{"compound": "a free-standing (011) film of 8 cation layers cut from polar orthorhombic (Pca21) ZrO2", "system": "polar axis c, with 1 × (OH⁻ added on the positive face and H⁺ added on the negative face) per 38 Å² cell", "method": "LDA on r²SCAN+rVV10 geometries", "remark": "not checked against measurements; the bare film is only metastable", "total-energy change per pair of compensating surface charges, relative to the bare film, with H₂O consumed (negative if favored) [eV]": -2.794}
{"compound": "freestanding (101)-oriented Hf₀.₅Zr₀.₅O₂ thin film 8 cation layers thick, cut from the ferroelectric orthorhombic Pca2_1 phase", "system": "spontaneous polarization along c, Hf/Zr/Hf/Zr plane sequence, 1 H₂O/37 Å² adsorbed on each face, 1 H⁺/37 Å² shifted from the + face to the − face", "method": "PBEsol on r²SCAN+rVV10 geometries", "remark": "not checked against measurements; the bare film is only metastable", "energy change per cell on H₂O uptake, relative to the bare film (negative if favourable) [eV]": -4.619}
{"compound": "freestanding (001)-oriented tetragonal HfO₂ (P42/nmc) thin film with a thickness of 6 cation layers", "system": "indexed in a 3.6 × 3.6 × 5.2 Å basis, double-sided replacement of oxygen with NH, 1 per side per 25 Å² cell", "method": "HSE06 on r²SCAN+rVV10 geometries", "remark": "not checked against measurements; the bare film is only metastable; it may have no barrier to the lower form; only metastable", "energy per O-to-NH exchange on the clean film by reaction with NH₃ and loss of H₂O (products minus reactants) [eV]": 0.959}